Computed values

Formula	Symmetry	Case	Theory	Remark	Result
skutterudite LaRu4P12	-	r2SCAN structure	r²SCAN+SOC + Boltzmann transport with a constant mean free path	the same calculation in r2SCAN missed its lab check	ordinary R_H (295 K, B → 0) 1.71 ×10⁻¹⁰ m³/C
Na2Au	I4/mcm	r2SCAN structure	LAK + Boltzmann transport with a constant mean free path	the same calculation in r2SCAN missed its lab check; a component's sign depends on the scattering that is assumed; so anisotropic that a polycrystal's value can lie far from the mean	initial slope dρ_H/dB of the ordinary Hall resistivity for B ∥ a at 295 K (negative if electron-like) -2.08 ×10⁻¹⁰ m³/C; ordinary part of the weak-field Hall coefficient at 295 K for H//c (R_H < 0 if electron-like) -1.79 ×10⁻¹⁰ m³/C; direction-averaged ordinary low-field Hall coefficient R_H at 295 K (negative for electrons) -1.98 ×10⁻¹⁰ m³/C
TiCu3	Pmmn	axes a < c < b	r²SCAN + Boltzmann transport with electron-phonon scattering	this method missed its lab check on Hall coefficients for a constant mean free path; so anisotropic that a polycrystal's value can lie far from the mean; may not be converged	initial slope dρ_H/dB of the ordinary Hall resistivity for B ∥ a at 295 K (negative if electron-like) -0.795 ×10⁻¹⁰ m³/C; low-field Hall coefficient R_0 for H ∥ b at T = 295 K -0.534 ×10⁻¹⁰ m³/C; ordinary part of the weak-field Hall coefficient at 295 K for H//c (R_H < 0 if electron-like) -0.296 ×10⁻¹⁰ m³/C; direction-averaged ordinary low-field Hall coefficient R_H at 295 K (negative for electrons) -0.542 ×10⁻¹⁰ m³/C; lattice-scattering-limited Hall mobility at 295 K based on averages over directions 1.9 cm² V⁻¹ s⁻¹
CsHg	P-1	r2SCAN structure, axes a < b < c	HSE06 + Boltzmann transport with a constant mean free path	the same calculation in r2SCAN missed its lab check; the mean Hall coefficient's sign depends on the scattering that is assumed	direction-averaged ordinary low-field Hall coefficient R_H at 295 K (negative for electrons) 3.19 ×10⁻¹⁰ m³/C
1T-TiSe2	-	r2SCAN structure	PBEsol + Boltzmann transport with a constant relaxation time	the same calculation in r2SCAN missed its lab check on Hall coefficients for a constant mean free path; without dispersion, so weakly bound layers or chains may lie too far apart; it has a gap, or nearly one, in some functional, so may be no metal; the lattice has imaginary phonons at 295 K in one or more functionals; the mean Hall coefficient's sign depends on the scattering that is assumed; so anisotropic that a polycrystal's value can lie far from the mean	initial slope dρ_H/dB of the ordinary Hall resistivity for B ∥ a at 295 K (negative if electron-like) -26.4 ×10⁻¹⁰ m³/C; ordinary part of the weak-field Hall coefficient at 295 K for H//c (R_H < 0 if electron-like) 53.2 ×10⁻¹⁰ m³/C; direction-averaged ordinary low-field Hall coefficient R_H at 295 K (negative for electrons) 0.132 ×10⁻¹⁰ m³/C
delta-Ni5Ga3	-	r2SCAN structure, axes c < a < b	LAK + Boltzmann transport with a constant relaxation time	the same calculation in r2SCAN missed its lab check on Hall coefficients for a constant mean free path; a component's sign depends on the scattering that is assumed	initial slope dρ_H/dB of the ordinary Hall resistivity for B ∥ a at 295 K (negative if electron-like) -0.392 ×10⁻¹⁰ m³/C; low-field Hall coefficient R_0 for H ∥ b at T = 295 K -2.54 ×10⁻¹⁰ m³/C; ordinary part of the weak-field Hall coefficient at 295 K for H//c (R_H < 0 if electron-like) 1.12 ×10⁻¹⁰ m³/C; direction-averaged ordinary low-field Hall coefficient R_H at 295 K (negative for electrons) -0.603 ×10⁻¹⁰ m³/C
NaPt3O4	Pm-3n	r2SCAN structure	r²SCAN + Boltzmann transport with a constant relaxation time	this method missed its lab check on Hall coefficients for a constant mean free path	ordinary R_H (295 K, B → 0) 1.24 ×10⁻¹⁰ m³/C
Pd3B	Pnma	r2SCAN structure, axes c < a < b	HSE06 + Boltzmann transport with a constant relaxation time	the same calculation in r2SCAN missed its lab check on Hall coefficients for a constant mean free path	initial slope dρ_H/dB of the ordinary Hall resistivity for B ∥ a at 295 K (negative if electron-like) 0.578 ×10⁻¹⁰ m³/C; low-field Hall coefficient R_0 for H ∥ b at T = 295 K 0.596 ×10⁻¹⁰ m³/C; ordinary part of the weak-field Hall coefficient at 295 K for H//c (R_H < 0 if electron-like) -4.59 ×10⁻¹⁰ m³/C; direction-averaged ordinary low-field Hall coefficient R_H at 295 K (negative for electrons) -1.14 ×10⁻¹⁰ m³/C
AgCdSb	F-43m	r2SCAN structure	LAK + Boltzmann transport with a constant mean free path	the same calculation in r2SCAN missed its lab check; without dispersion, so weakly bound layers or chains may lie too far apart; the mean Hall coefficient's sign depends on the scattering that is assumed	ordinary R_H (295 K, B → 0) 0.889 ×10⁻¹⁰ m³/C
C15 LuIr2	-	r2SCAN structure	HSE06 + Boltzmann transport with a constant relaxation time	the same calculation in r2SCAN missed its lab check on Hall coefficients for a constant mean free path; the mean Hall coefficient's sign depends on the scattering that is assumed	ordinary R_H (295 K, B → 0) -2.77 ×10⁻¹⁰ m³/C
spinel CuRh2S4	Fd-3m	r2SCAN structure	LAK + Boltzmann transport with a constant mean free path	the same calculation in r2SCAN missed its lab check; the mean Hall coefficient's sign depends on the scattering that is assumed	ordinary R_H (295 K, B → 0) -0.190 ×10⁻¹⁰ m³/C
Zr2Zn	I4/mmm	r2SCAN structure	HSE06 + Boltzmann transport with a constant relaxation time	the same calculation in r2SCAN missed its lab check on Hall coefficients for a constant mean free path; the lattice has imaginary phonons at 295 K in one or more functionals	initial slope dρ_H/dB of the ordinary Hall resistivity for B ∥ a at 295 K (negative if electron-like) -3.96 ×10⁻¹⁰ m³/C; ordinary part of the weak-field Hall coefficient at 295 K for H//c (R_H < 0 if electron-like) -2.90 ×10⁻¹⁰ m³/C; direction-averaged ordinary low-field Hall coefficient R_H at 295 K (negative for electrons) -3.61 ×10⁻¹⁰ m³/C
L12 LaPb3	Pm-3m	-	RPBE + Boltzmann transport with electron-phonon scattering	the same calculation in r2SCAN missed its lab check on Hall coefficients for a constant mean free path; may not be converged	ordinary R_H (295 K, B → 0) 0.022 ×10⁻¹⁰ m³/C
BaPdSi	P2_13	r2SCAN structure	PBEsol + Boltzmann transport with a constant mean free path	the same calculation in r2SCAN missed its lab check	ordinary R_H (295 K, B → 0) 15.4 ×10⁻¹⁰ m³/C
Heusler Cu2ZrIn	-	r2SCAN structure	HSE06 + Boltzmann transport with a constant relaxation time	the same calculation in r2SCAN missed its lab check on Hall coefficients for a constant mean free path	ordinary R_H (295 K, B → 0) -2.19 ×10⁻¹⁰ m³/C
YNiC2	Amm2	r2SCAN structure, axes a < b < c	HSE06 + Boltzmann transport with a constant relaxation time	the same calculation in r2SCAN missed its lab check on Hall coefficients for a constant mean free path; the lattice has imaginary phonons at 295 K in one or more functionals; a component's sign depends on the scattering that is assumed; so anisotropic that a polycrystal's value can lie far from the mean	initial slope dρ_H/dB of the ordinary Hall resistivity for B ∥ a at 295 K (negative if electron-like) 40.0 ×10⁻¹⁰ m³/C; low-field Hall coefficient R_0 for H ∥ b at T = 295 K -1.05 ×10⁻¹⁰ m³/C; ordinary part of the weak-field Hall coefficient at 295 K for H//c (R_H < 0 if electron-like) -0.056 ×10⁻¹⁰ m³/C; direction-averaged ordinary low-field Hall coefficient R_H at 295 K (negative for electrons) 13.0 ×10⁻¹⁰ m³/C